Calculated properties

When Al on Y's site next to F on O's site in cubic Y2O3 (Ia-3) (charge 0, C1 symmetry) is calculated with RPBE at r2SCAN's lattice, the average Al–O bond length over 4 bonds to the defect Al is 1.863 Å and the average F–Y bond length over 2 bonds to the defect F is 2.277 Å. We ran r2SCAN+rVV10 on perovskite SrZrO3:Zn,Nb (1 Zn_Zr + 2 Nb_Zr per 8 f.u.) (lowest arrangement found, stress-free, space group P-1) (remark: not checked against measurements) and found that its mean bond distance around Zr is 2.091 Å, its shortest nearest-neighbour bond length at Zr sites is 2.059 Å, its effective number of neighbours coordinating zirconium is 6, its greatest distance of any Zr atom from its ideal site is 0.00 Å and its greatest distance of any O atom from its ideal site is 0.51 Å. We ran HSE06 on the tungsten–vacancy complex (W_{Hf}–Va_{Hf}) in ordered Hf0.5Zr0.5O2 (Pc, No. 7) (polar orthorhombic phase, Hf and Zr in alternate (001) planes, charge -3, spin 1/2, about C1 symmetry, nucleus: Zr with 7 O at 2.04 to 2.27 Å, 3.49 Å from the atom with the most spin) (remark: not checked against measurements) and found that its e²qQ/h (⁹¹Zr) is 22.7 MHz and its EFG asymmetry parameter η is 0.73. When an As atom (bonded to 2 Ga at 2.39 to 2.48 Å and 1 Al at 2.56 Å; 4.8 Å from the defect's centre; 0.7 Å into the GaAs from the interface) at an As dangling bond (backed by two Ga and one Al) (charge -1; 0.7 Å into the GaAs from the interface) in a stack of Al2O3 on As-terminated GaAs(001) is calculated with r2SCAN ΔSCF on HSE06 geometries (remark: atoms' shifts narrowly missed their lab check; one small model of the interface), the As 3d binding energy shift with respect to the same atom without the defect is -0.19 eV. We ran dielectric-dependent r2SCAN hybrid on r2SCAN geometries on interstitial As at the perfect screw dislocation in Si (Fd-3m, No. 227) (Burgers vector 1/2⟨110⟩, line along ⟨110⟩, core structure: glide set, reconstructed with a double period, one defect per 15.4 Å of line) (remark: the same calculation in r2SCAN missed its lab check) and found that its binding energy to the dislocation (positive = attractive) for a mid-gap Fermi level, charge state -1 at the core and 0 in the bulk is 3.49 eV. When Si–N hydrolysis at SiF2-NH in cyclic SiF2NH(SiH2NH) (silicon nitride cluster model, aq, H3PO4-assisted) (3 further explicit waters, etchant at 1 mol/L, associative path) is calculated with r2SCAN-D4/SMD//B3LYP-D4 (remark: this method missed its lab check), the relative Gibbs energy of the pre-reactive complex (25 °C, separated reactants as zero) is 17.0 kJ mol⁻¹, the G_rel of the 1st TS (forming Si–O bond, 25 °C, zero at separated reactants) is 23.5 kJ mol⁻¹, the free-energy difference at 25 °C (first intermediate, an adduct, minus separated reactants) is 12.0 kJ mol⁻¹, the free energy of the second transition state (3 hydrogen transfers) with respect to the isolated reactants at 25 °C is 17.0 kJ mol⁻¹, the Gibbs free energy of the second intermediate (adduct) relative to the separated reactants at 25 °C is -69.1 kJ mol⁻¹ and the Gibbs free energy of TS3 (Si-O bond formation) relative to the separated reactants at 25 °C is -30.9 kJ mol⁻¹. We ran HSE06 on r2SCAN geometries on a Ga atom (bonded to 5 O; 3.49 Å from the defect) at an O vacancy holding one H (charge +1; as H on metal; the missing O was bonded to 2 In and 1 Ga; nearest metals Ga at 1.7 Å, In at 2.1 Å, In at 2.3 Å, Ga at 3.4 Å and Ga at 3.5 Å) in amorphous In-Ga oxide (In:Ga = 1:2) (remark: such values missed their lab check; a learned potential made the glass) and found that its ⁷¹Ga NMR quadrupolar coupling parameter C_Q is 25.2 MHz. When [Ce(NO3)(OH)(H2O)6]²⁺ dissolved in water (distorted capped square antiprismatic, singlet, ligand bound by 2 O; ligand, in any protonation state: nitrate) is calculated with ωB97M-V/SMD//B3LYP-D4 with no outer waters, the minimum Ce–O(ligand) Wiberg bond order is 0.34, the WBI_max(Ce–O_ligand) is 0.35, the Ce-OH bond order (Wiberg) is 1.40, the minimum cerium–water Wiberg bond index is 0.34 and the highest WBI among the Ce–H2O bonds is 0.39. When an ordered monolayer of the thiol C12H26S (R-SH → RS* + ½ H2, R = dodecyl) on clean rhenium (0001) surface (5.08 molecules per nm², 1 per cell) is calculated with r2SCAN+rVV10 on rev-vdW-DF2 geometries (remark: not checked against measurements), the energy of reaction per attached molecule starting from the unfunctionalised substrate and the gas (negative if downhill) is -2.95 eV and the bare-surface work function Φ_0 is 5.17 eV. We ran HSE06 on r2SCAN geometries on an O atom (bonded to 3 Ga at 1.86 to 1.88 Å) in non-crystalline Ga2O3 (defect-free, quenched sample 6) (remark: such values missed their lab check; a learned potential made the glass) and found that its C_Q(¹⁷O) is 6.92 MHz. When a germanium interstitial defect (Ge_{i}) in zircon-type HfSiO4 (in the lowest form on its migration path) is calculated with PBEsol (remark: depends on the cell's size; a rival form or path lies close; not checked against measurements), the P_min (q = +4, E_F at VBM), lowest principal value of the elastic dipole tensor P_ij (P > 0 for expansion) is 18.6 eV, the middle eigenvalue of the elastic dipole tensor, charge state +4, E_F at the valence band maximum (positive for lattice expansion) is 22.5 eV and the largest principal elastic dipole component, q = +4, Fermi level referenced to and set at the VBM (positive sign for lattice dilation) is 27.4 eV. We ran r2SCAN+rVV10 on the etch step CCl4(g) → CCl3 (near the surface, with no covalent bond to it) + Cl (on 1 W), where the CCl3 is held as a cation (CCl4 breaking its C-Cl bond) on clean (001)-oriented slab of monoclinic WO3 (1.08 nm² cell) (remark: not checked against measurements; the saddle may be that of another motion) and found that its intrinsic activation energy (relative to the adsorbed reactant) is 1.21 eV, its E_TS − E_separated reactants is 0.64 eV, its reverse barrier is 0.39 eV and its max_(i<j) (E_j − E_i) along the reaction path is 1.21 eV. We ran r²SCAN on an extra Rh atom in amorphous TiO2 (charge +1, Fermi level at mid-gap, mean over cells' lowest sites) (remark: not checked against measurements; a learned potential made the glass) and found that its heat of solution relative to bulk Rh is 0.47 eV and its solution energy relative to a free Rh atom is -4.93 eV. When a recoiling B atom in BN (hexagonal BN structure, bonded to 3 N, 192-atom cell at 0 K, at r2SCAN+rVV10's lattice, kicked along [0.37 -1 0.63 0.62], 58° from pointing at a bonded neighbour, on a line that passes 0.6 Å from the N atom 4.1 Å ahead, one trajectory after a recoil of 39.1 eV) is calculated with r2SCAN molecular dynamics, the E_pot(t = 257.9 fs) − E_pot(perfect crystal) is 22.10 eV. When N diffusion in Rh toward the stepped (211) surface (the most weakly bound atom of an adsorbed layer of 9.9 N atoms/nm² (7 per cell), with the others left on the surface, from its most stable site 2.15 to 4.3 Å deep to that up to 2.15 Å deep) is calculated with rev-vdW-DF2 + harmonic transition-state theory (remark: not checked against measurements; metastable, as a structure with another adatom moved lies lower; a whole plane shifted sideways, so it may depend on the slab's size), the common logarithm of the first-order rate constant (s⁻¹) at 200 °C is 3.2, the common logarithm of the first-order rate constant (s⁻¹) at 300 °C is 4.9 and the common logarithm of the first-order rate constant (s⁻¹) at 400 °C is 6.1. When thermal ALD of Ir on Ir(111) using Ir(CH2CHCH2)(CO)3 and O3 (doses: 10 Pa for 2 s then 100 Pa for 10 s, with 5 s purges) is calculated with a mean-field microkinetic model on rev-vdW-DF2 (worse than guessing on published processes) (remark: this model missed its lab check; the model has no sink for the precursor's carbon, so any that stays limits growth; saturation is unsure, as dense layers rebuild the surface; unlimited, CVD-like growth from an endless supply of gas, with solid C favoured; not yet steady), the net Ir growth per cycle at 100 °C is 6.0 atoms/nm².